Simulation summary

Task: estimate the r2SCAN+rVV10 result for Ba2Nd7P6 (R-3m) (remark: 4f moments left out).
Answer: largest atomic moment 0.23 μB, magnetisation 0.00 T, size of the spin polarisation at Fermi level 0.00 % and lead of parallel spins over the best other order -10 meV per magnetic atom

Q: What does r2SCAN give for Ca8Cr3RhV4O24 (P-1) (remark: the magnetic order is undecided)?
A: The largest atomic moment is 2.21 μB, the magnetisation is 0.08 T and the lead of parallel spins over the best other order is -37 meV per magnetic atom.

Q: What does r2SCAN+D4 give for TiNbTe4 (P2/c) (remark: the magnetic order is undecided)?
A: The largest atomic moment is 0.52 μB, the magnetisation is 0.05 T, the size of the spin polarisation at Fermi level is 11 % and the lead of parallel spins over the best other order is 0.0 meV per magnetic atom.

Task: estimate the r2SCAN result for W6O15N (P2/m) (remark: the magnetic order is undecided).
Answer: largest atomic moment 0.10 μB, magnetisation 0.01 T and size of the spin polarisation at Fermi level 3 %

Q: What does r2SCAN give for Ta6WMnFe8Sb8 (F-43m)?
A: The largest atomic moment is 3.75 μB and the lead of parallel spins over the best other order is 5 meV per magnetic atom.

Task: estimate the r2SCAN result for MgCrVF6 (Pmn21).
Answer: largest atomic moment 3.13 μB, magnetisation 0.00 T and lead of parallel spins over the best other order -22 meV per magnetic atom

Q: What does r2SCAN+U give for MnFe3(PO4)4 (Pc)?
A: The largest atomic moment is 3.97 μB, the magnetisation is 0.00 T and the lead of parallel spins over the best other order is -42 meV per magnetic atom.

Q: What does r2SCAN+U give for Ca2Co11O22 (P1) (remark: the magnetic order is undecided)?
A: The largest atomic moment is 1.04 μB, the magnetisation is 0.03 T and the lead of parallel spins over the best other order is -18 meV per magnetic atom.

Q: What does PBEsol give for LaNiO3 (R-3c) (remark: the magnetic order is undecided)?
A: The largest atomic moment is 0.12 μB, the magnetisation is 0.03 T, the size of the spin polarisation at Fermi level is 21 % and the lead of parallel spins over the best other order is 1 meV per magnetic atom.

Q: What does r2SCANh give for Ni3MnO6 (R3)?
A: The largest atomic moment is 2.50 μB, the magnetisation is 0.13 T and the lead of parallel spins over the best other order is -58 meV per magnetic atom.

Task: estimate the r2SCAN result for Ba2Te (Pnma).
Answer: largest atomic moment 0.07 μB, magnetisation 0.00 T and size of the spin polarisation at Fermi level 93 %

Q: What does r2SCAN give for Fe4Ni3 (P-1)?
A: The largest atomic moment is 2.93 μB, the magnetisation is 1.97 T, the size of the spin polarisation at Fermi level is 60 % and the lead of parallel spins over the best other order is 53 meV per magnetic atom.

Q: What does r2SCAN+U give for NiCo2(PO4)2 (C2/m)?
A: The largest atomic moment is 2.63 μB, the magnetisation is 0.00 T and the lead of parallel spins over the best other order is -6 meV per magnetic atom.

Task: estimate the r2SCAN result for MnFe6Ge2 (P-3m1).
Answer: largest atomic moment 2.77 μB, magnetisation 0.00 T, size of the spin polarisation at Fermi level 0.00 % and lead of parallel spins over the best other order -16 meV per magnetic atom

Q: What does r2SCAN+U give for BeAlCrO4 (Pnma)?
A: The largest atomic moment is 2.47 μB, the magnetisation is 0.00 T and the lead of parallel spins over the best other order is -2 meV per magnetic atom.

Q: What does r2SCAN give for MnIr4Ga6Ge2 (I4122)?
A: The largest atomic moment is 3.02 μB, the magnetisation is 0.00 T, the size of the spin polarisation at Fermi level is 0.00 % and the lead of parallel spins over the best other order is -22 meV per magnetic atom.

Q: What does r2SCAN give for Co5Ga8 (I41/a)?
A: The largest atomic moment is 0.83 μB, the magnetisation is 0.00 T and the size of the spin polarisation at Fermi level is 0.00 %.

Task: estimate the r2SCAN result for VO (Pmmn).
Answer: largest atomic moment 2.05 μB, magnetisation 0.00 T and lead of parallel spins over the best other order -455 meV per magnetic atom

Q: What does r2SCAN give for BaAcN4 (C2/m)?
A: The largest atomic moment is 0.22 μB, the magnetisation is 0.00 T, the size of the spin polarisation at Fermi level is 0.00 % and the lead of parallel spins over the best other order is -14 meV per magnetic atom.

Q: What does r2SCAN+U give for CoTaRe2O5 (Pm)?
A: The largest atomic moment is 2.05 μB, the magnetisation is 0.00 T, the size of the spin polarisation at Fermi level is 0.00 % and the lead of parallel spins over the best other order is -37 meV per magnetic atom.

Task: estimate the r2SCAN result for MgMnPd (P4/nmm).
Answer: largest atomic moment 3.97 μB, magnetisation 0.00 T, size of the spin polarisation at Fermi level 0.00 % and lead of parallel spins over the best other order -246 meV per magnetic atom

Q: What does r2SCAN+U give for Fe3RuO6 (R3) (remark: the magnetic order is undecided)?
A: The largest atomic moment is 3.89 μB, the magnetisation is 0.67 T and the lead of parallel spins over the best other order is -92 meV per magnetic atom.

Task: estimate the r2SCAN result for FeRu5B12 (Pmm2).
Answer: largest atomic moment 1.24 μB, magnetisation 0.00 T, size of the spin polarisation at Fermi level 0.00 % and lead of parallel spins over the best other order -17 meV per magnetic atom

Task: estimate the r2SCAN+U result for Lu4GeMo3O14 (R3).
Answer: largest atomic moment 1.09 μB, magnetisation 0.00 T and lead of parallel spins over the best other order -7 meV per magnetic atom